First-principles data

Compound; Space group; Case; Functional; Remark; Result
4H-silicon carbide; -; pair made of an interstitial O atom and an interstitial N atom, 4H polytype, charge +2, spin 1/2, about Cs symmetry, nucleus: C with 4 Si at 1.77 to 1.91 Å, 2.78 Å from the atom with the most spin, mean of 2 alike; r2SCAN on HSE06 geometries; -; local spin population from Voronoi analysis 0.027 electrons
clean (110) surface of tungsten; -; "F atom (bonded to C; one of 5 alike) of intact adsorbed hexafluoroacetylacetone (enol), areal coverage of 0.88 per square nanometer"; RPBE ΔSCF on r2SCAN+rVV10 geometries; its lab check passed, but had no case like this; F 1s binding energy (referenced to the Fermi level, calibrated to one measured line) 687.36 eV
zinc-blende indium phosphide; F-43m, no. 216; interstitial Na (Na_i) diffusion, path: the lowest for long-range travel, charge +1; PBEsol; -; barrier height for migration 0.84 eV
model Ru native oxide: disordered RuO2 overlayer on Ru(0001), 3.8 OH per nm²; -; RuO4 adsorbed, supercell area of 1.57 nm²; optB88-vdW//r2SCAN+rVV10; "not checked against measurements; a structure isn't fully relaxed; includes a rearrangement of the surface; its electronic state is in doubt; one patch of a glass that a learned potential made"; adsorption energy of the intact molecule, negative when bound -1.82 eV
Cl on O's site in amorphous In-Ga-Zn oxide (In:Ga:Zn = 1:3:2); -; at an O site originally bonded to Ga at 1.82 Å, Zn at 1.99 Å, Zn at 2.00 Å, Zn at 2.02 Å; r2SCAN; "a learned potential made the glass; not checked against measurements; one site in one model; includes a lasting rearrangement of the glass"; transition level ε(+1/-1) measured down from the CBM -0.40 eV
cobalt disilicide (CoSi2); Fm-3m, no. 225; fluorite-type structure, under a constant hydrostatic pressure of 8 GPa, in shear on (001) along [110], other stresses relaxed, stress and strain counted from the hydrostatic state; r2SCAN; -; minimum eigenvalue of the acoustic tensor at 10.5% shear strain 13.2 GPa
a-HfO2 slab with 6.7 surface OH per nm²; -; "reaction [C4H7O2]* + HfCp(NMe2)3 → NMe2* + [C4H7O2]Hf(C5H5)(NMe2)2* (HfCp(NMe2)3 = (cyclopentadienyl)tris(dimethylamido)hafnium) at a full inhibitor layer of butanoic acid (bound by nPrCOOH + OH* → C4H7O2* + H2O; 5.0 per nm²), supercell area of 1.19 nm²"; HSE06-D3(BJ)//r2SCAN+rVV10; "not checked against measurements; from a constrained structure, not a true saddle; one patch of a glass that a learned potential made"; "transition-state energy relative to the separated reactants 3.54 eV; Ea from the adsorbed state 4.32 eV"
Ta(NMe2)5 adsorbed on bare α-Al2O3(0001); -; coverage 0.73 per nm², intact; r2SCAN+rVV10; "not checked against measurements; partly dissociated, with a bond stretched by over 18%; at best metastable, as a reacted form is lower in r2SCAN+rVV10"; binding energy to the surface (negative if bound) -2.76 eV
a 5-atom W cluster on Ti(0001); -; lowest form found, unreacted with the surface; PBEsol; "the same calculation in r2SCAN+rVV10 missed its lab check; the program warned about an electronic state; the slab's magnetism may be an artefact"; "E/atom above the bulk metal 1.40 eV; average binding energy per atom of the supported cluster, free-atom reference (positive = bound) 7.75 eV"
β-Si3N4(0001) with 6.0 OH and 6.0 NH per nm²; -; reaction O-H* + Ru(cymene)(chd) → O-Ru(chd)(cymene·H)* (Ru(cymene)(chd) = (1,3-cyclohexadiene)(p-cymene)ruthenium), 1.50 nm² cell; HSE06-D3(BJ)//r2SCAN+rVV10; "r2SCAN+rVV10 missed its lab check on barriers; a lower path may exist; the saddle may be that of another motion; the slab has a lower form"; "Ea from the adsorbed state 1.83 eV; transition-state energy relative to the separated reactants 0.91 eV"
interstitial H near the interface of SiO2 on Si(001) under 1.5% biaxial tension; -; 5.5 Å into the amorphous SiO2 from interface 1, bonded to 1 O at charge +1, bonded to 1 Si at charge -1, Fermi level at the VBM of Si, against H2 molecules; r2SCAN; "one site in one model; not checked against measurements"; "formation energy, charge state +1 1.25 eV; formation energy, charge state 0 2.37 eV; formation energy, charge state -1 2.21 eV"
GaN(10-10)-supported Ru_2 cluster (bare support); -; most favorable lying-down configuration; r2SCAN+rVV10; -; "shortest Ru-Ru distance in the cluster 2.27 Å; shortest interatomic distance to N in the surface 1.99 Å; Q_Bader of the cluster 0.31 e; μ_spin(cluster), Hirshfeld 2.2 μ_B; cluster–support adhesion energy, E_adh (gas-phase cluster fixed in the adsorbed geometry as reference, positive for binding) 5.34 eV"